With DD-RSH-CAM, we obtain for the point defect As_P (site 2 of 2) in B2PSb (R3m) (1-in-18 replacement) a calculated widest gap near the Fermi level of 1.010 eV and a calculated gap between filled and empty levels of 1.010 eV.
With M06-HF, we obtain for ordered Ga0.25Al0.75As (I-42m) a calculated widest gap near the Fermi level of 5.801 eV and a calculated gap between filled and empty levels of 5.801 eV. In the lab, Ga0.25Al0.75As (alloy, F-43m) shows a band gap of 2.0 eV (300 K, indirect, Schottky barrier photoresponse).